Simulation summary

[r²SCAN] Ir3Mg2Ti2 [R-3m, #166]: resistivity times mean free path along worst axis = 24.4 ×10⁻¹⁶ Ω m²
[r²SCAN] CaAg10Zn2 [Fmmm]: resistivity times mean free path along worst axis = 14.1 ×10⁻¹⁶ Ω m²
[r²SCAN] La2Ni15Ag2 [R-3m]: resistivity times mean free path along worst axis = 16.9 ×10⁻¹⁶ Ω m², spin polarisation of current = 48 %
[r²SCAN] AgAs2Y [Pnma, #62]: resistivity times mean free path along worst axis = 534 ×10⁻¹⁶ Ω m²